First-principles data

Crystal & Space group & Functional & Result \\
\hline
Cs$_2$Li$_2$CeO$_4$ & C2/m, monoclinic & r²SCAN & electron density of states mass 17 m_e; effective density of conduction states at 300 K 1.8e+21 per cm³; distance to the next conduction band 0.16 eV; hole mass 4.4 m_e; hole density of states mass 7.9 m_e; effective density of valence states at 300 K 5.5e+20 per cm³ \\
CaMg$_2$BiP & P3m1, trigonal & r²SCAN+rVV10 & electron density of states mass 2.2 m_e; effective density of conduction states at 300 K 8e+19 per cm³; distance to the next conduction band 1.06 eV; hole mass 0.46 m_e; hole density of states mass 0.95 m_e; effective density of valence states at 300 K 2.3e+19 per cm³ \\
NdClF2 & Cmcm & r²SCAN & electron density of states mass 1.0 m_e; effective density of conduction states at 300 K 2.5e+19 per cm³; distance to the next conduction band 0.41 eV; hole mass 2.6 m_e; hole density of states mass 8.9 m_e; effective density of valence states at 300 K 6.7e+20 per cm³ \\
Na$_2$NpI$_6$ & R$\bar{3}$, rhombohedral & r²SCAN+rVV10 & electron density of states mass 11 m_e; effective density of conduction states at 300 K 8.6e+20 per cm³; distance to the next conduction band of its spin 0.00 eV; hole mass 7.1 m_e; hole density of states mass 6.3 m_e; effective density of valence states at 300 K 3.9e+20 per cm³ \\
C9H9BrO & P21/c & r²SCAN+rVV10 & electron density of states mass 8.8 m_e; effective density of conduction states at 300 K 6.5e+20 per cm³; distance to the next conduction band 0.00 eV; hole mass 3.5 m_e; hole density of states mass 6.6 m_e; effective density of valence states at 300 K 4.3e+20 per cm³ \\
K2LiSbBr6 & R-3 & r²SCAN+rVV10 & electron density of states mass 2.6 m_e; effective density of conduction states at 300 K 1.1e+20 per cm³; distance to the next conduction band 0.18 eV; hole mass 2.0 m_e; hole density of states mass 5.2 m_e; effective density of valence states at 300 K 3e+20 per cm³ \\
CsY(SeO$_3$)$_2$ & Pa$\bar{3}$, cubic & r²SCAN & electron density of states mass 2.1 m_e; effective density of conduction states at 300 K 7.9e+19 per cm³; distance to the next conduction band 0.00 eV; hole mass 1.6 m_e; hole density of states mass 1.5 m_e; effective density of valence states at 300 K 4.6e+19 per cm³ \\
V$_4$(P$_4$O$_{13}$)(PO$_4$)(P$_2$O$_7$) & P$\bar{1}$, triclinic & r²SCAN+U & electron density of states mass 10 m_e; effective density of conduction states at 300 K 8.2e+20 per cm³; distance to the next conduction band of its spin 0.09 eV; distance to the conduction bottom of the other spin 1.15 eV; hole mass 44 m_e; hole density of states mass 8.7 m_e \\
ordered Cs$_{0.2}$Na$_{0.8}$Br & C2/m, monoclinic & r²SCAN+rVV10 & electron density of states mass 0.37 m_e; effective density of conduction states at 300 K 5.5e+18 per cm³; distance to the next conduction band 1.31 eV; hole mass 4.2 m_e; hole density of states mass 5.0 m_e; effective density of valence states at 300 K 2.8e+20 per cm³ \\
TlAuPaTe$_3$ & P2$_1$/m, monoclinic & r²SCAN+rVV10 & electron density of states mass 5.9 m_e; effective density of conduction states at 300 K 3.6e+20 per cm³; distance to the next conduction band of its spin 0.00 eV; hole mass 31 m_e; hole density of states mass 15 m_e; effective density of valence states at 300 K 1.4e+21 per cm³ \\
Rb3Tm2SbTe6 & C2/m & r²SCAN+rVV10 & electron density of states mass 2.5 m_e; effective density of conduction states at 300 K 9.9e+19 per cm³; distance to the next conduction band 0.04 eV; hole mass 1.1 m_e; hole density of states mass 5.0 m_e; effective density of valence states at 300 K 2.8e+20 per cm³ \\
Cs$_4$Y$_2$O$_4$(O$_2$) & C2/m, monoclinic & r²SCAN & electron density of states mass 1.9 m_e; effective density of conduction states at 300 K 6.7e+19 per cm³; distance to the next conduction band 0.05 eV; hole mass 2.1 m_e; hole density of states mass 6.0 m_e; effective density of valence states at 300 K 3.7e+20 per cm³ \\